First-principles data

## HfPt2NiSi4 in No. 6, Ag_Pt (9-fold site), 1 in 8
HSE03 results
density of states within about 0.4 eV of the Fermi level: 0.291 states/eV per atom

## Sr3Rh2Zn in R-3c, neutral Sr interstitial, 24-atom cell
r2SCAN+SOC results
remark: doubtful: the average over energy may be far from the value at the Fermi level itself, and can even change the other way
density of states within about 0.4 eV of the Fermi level: 0.460 states/eV per atom

## Sr6PtBi2 in No. 189, neutral V_Sr (11-fold site), 27-atom cell
rMS-RPBEl results
density of states within about 0.4 eV of the Fermi level: 0.617 states/eV per atom

## Nb4VC5 in No. 12
vdW-DF3-opt2 results
density of states within about 0.4 eV of the Fermi level: 0.425 states/eV per atom

## Ca2Au2PSb in No. 156, Bi_Sb, 1 in 9
r2SCAN+SOC results
remark: doubtful
density of states within about 0.4 eV of the Fermi level: 0.232 states/eV per atom

## Co2AgZn9 in P4/mmm, neutral Ag-on-Co antisite, 48-atom cell
r²SCAN results
density of states within about 0.4 eV of the Fermi level: 0.393 states/eV per atom

## fcc Ag, Al_Ag, 1 in 27
r2SCAN+D3(BJ) results
remark: doubtful
density of states within about 0.4 eV of the Fermi level: 0.306 states/eV per atom

## YZr2Zn9 in C2/m, Sc substituting for Zr, 1 in 6
HSE06 results
density of states within about 0.4 eV of the Fermi level: 0.526 states/eV per atom

## Hf2PdCu2 in P4/mbm, Ni substituting for Pd, 1 in 6
HSE06 results
density of states within about 0.4 eV of the Fermi level: 0.595 states/eV per atom

## Ba2Ag4BiAs3 in P-4m2, neutral Ag vacancy (site 1 of 3), 30-atom cell
r2SCAN+SOC results
density of states within about 0.4 eV of the Fermi level: 0.326 states/eV per atom

## NiCu2Al4 in No. 139, neutral Ni_Al, 28-atom cell
AM05 results
density of states within about 0.4 eV of the Fermi level: 0.328 states/eV per atom

## TlSe-type InGaSe2, Sn_Ga, 1 in 8
PBEsol results
density of states within about 0.4 eV of the Fermi level: 0.100 states/eV per atom

## Os3O6Br5Cl in Fmm2
r2SCAN+D3(BJ) results
remark: doubtful: the average over energy may be far from the value at the Fermi level itself, and can even change the other way
density of states within about 0.4 eV of the Fermi level: 0.668 states/eV per atom

## MgAu8Ga2 in No. 2, neutral Ga_i, 33-atom cell
PBEsol results
density of states within about 0.4 eV of the Fermi level: 0.277 states/eV per atom

## NbZrTi2As2 in No. 63
HSE06 results
density of states within about 0.4 eV of the Fermi level: 0.467 states/eV per atom
highest zone-centre vibration of the computed cell: 379.4 cm⁻¹

## ZrNi2Si2 in I4/mmm, Mo substituting for Zr, 1 in 5
LDA results
density of states within about 0.4 eV of the Fermi level: 0.586 states/eV per atom

## Ta4WCr in No. 123, neutral W_Cr, 24-atom cell
HSEsol results
density of states within about 0.4 eV of the Fermi level: 0.832 states/eV per atom

## Pb2AsI in No. 160
HSE06 results
density of states within about 0.4 eV of the Fermi level: 0.058 states/eV per atom

## AgIn4Bi in Pm, Pb substituting for In (site 3 of 4), 25% Pb
LDA (VWN) results
density of states within about 0.4 eV of the Fermi level: 0.442 states/eV per atom

## HfCoSi in No. 62
r2SCAN+rVV10 results
density of states within about 0.4 eV of the Fermi level: 0.636 states/eV per atom

## Sr2PdAg in No. 123, La_Sr, 1 in 16
v2-sregTM results
density of states within about 0.4 eV of the Fermi level: 0.535 states/eV per atom

## Sc2Pt4AlGe in Amm2
r²SCAN results
density of states within about 0.4 eV of the Fermi level: 0.292 states/eV per atom

## Mn11Si5 in No. 221
PBEsol results
remark: doubtful
density of states within about 0.4 eV of the Fermi level: 1.003 states/eV per atom
spin polarisation near the Fermi level: 54.75 %
largest spin moment on one atom: 2.183 μB

## ScZrP2 in P4/mmm, B substituting for P (next to 2 Sc and 4 Zr), 1 in 16
HSE06 results
density of states within about 0.4 eV of the Fermi level: 0.236 states/eV per atom

## CoAl2 in P4/mmm, Zn substituting for Al, 1 in 16
PBEsol results
density of states within about 0.4 eV of the Fermi level: 0.441 states/eV per atom

## Hf3Zr3IrSb2 in P31m, neutral Hf vacancy, 27-atom cell
r²SCAN results
density of states within about 0.4 eV of the Fermi level: 0.699 states/eV per atom

## Ti5NbNi6Ag3 in No. 65, middle pair
LDA results
density of states within about 0.4 eV of the Fermi level: 0.890 states/eV per atom

## Cs2Rb2Cd4Sb3As in I4mm
PBEsol+D3(BJ) results
density of states within about 0.4 eV of the Fermi level: 0.124 states/eV per atom

## SrMg2Sn4 in No. 2, neutral V_Mg, 28-atom cell
r²SCAN results
density of states within about 0.4 eV of the Fermi level: 0.339 states/eV per atom

## NbMo3Se7Te in No. 1, W_Mo (next to 5 Se and 1 Te), 1 in 6
mBEEF results
density of states within about 0.4 eV of the Fermi level: 0.375 states/eV per atom

## Hf2TaS3Te3, Bi substituting for Te (site 2 of 3) in a sheet, 1 in 9
PBEsol results
density of states within about 0.4 eV of the Fermi level: 0.396 states/eV per atom

## D019 Mn3Ga in P63/mmc
r2SCAN+rVV10 results
remark: not the ground state
density of states within about 0.4 eV of the Fermi level: 0.758 states/eV per atom
spin polarisation near the Fermi level: -50.31 %
largest spin moment on one atom: 3.669 μB
experimental value: ordered moment = 2.4 μB (D0_19, for Mn)